First-principles data

According to r2SCAN, Ag2RhIn [P4/mmm] has a formation energy of -0.15 eV atom⁻¹.
According to r2SCAN+rVV10, BaAl2S4 (barium aluminum sulfide) [P4/nbm] has a band gap pressure coefficient of 22.2 meV/GPa, a theoretical change in band gap per unit volumetric strain of -0.82 eV, a theoretical V(∂E_g^dir/∂V) of -0.82 eV and a K of 37.1 GPa.
At the r2SCAN+U level, KNa2FeO3 (potassium sodium iron oxide) [Pnma] shows a ratio of bulk modulus to shear modulus of 1.90, a longitudinal wave speed c_L of 5.82 km/s, a S-wave velocity V_S of 3.23 km/s, an average sound velocity of 3.60 km/s, a Debye temperature of 438 K and a minimal lattice thermal conductivity (k_min) of 1.1 W/m-K.
According to r2SCAN, Li4CuO3 [Cc] has an E(VB) − E(VB−1) in the spin channel of the valence-band maximum of 0.00 eV.
At the r2SCAN level, ZrPtCu4 intermetallic [F-43m] shows a N(E_F) of 0.24 per eV per atom.
At the r2SCAN+rVV10 level, FeTaTe4 (iron tantalum telluride) [Pmn2_1] shows a per-atom electron population of the occupied Te(5p) states of 4.2 and a centroid of the occupied Te 5p PDOS (E_F = 0) of -3.37 eV.
According to r2SCAN, BiGaV2O8 (bismuth gallium vanadium oxide) [P-3m1] has a per-atom electron population of the occupied Ga(4p) states of 0.7, a normalized first moment of the occupied Ga 4p projected density of states about the VBM of -4.24 eV, a per-atom electron population of the occupied V(3d) states of 2.9, a normalized first moment of the occupied V 3d projected density of states about the VBM of -3.19 eV, a per-atom electron population of the occupied O(2p) states of 4.8 and a normalized first moment of the occupied O 2p projected density of states about the VBM of -2.34 eV.
According to r2SCAN, TaNbCAs [P-3m1] has a minimum Ta–C interatomic distance of 2.22 Å, a minimum Nb–C interatomic distance of 2.23 Å and a minimum Ta–As interatomic distance of 2.66 Å.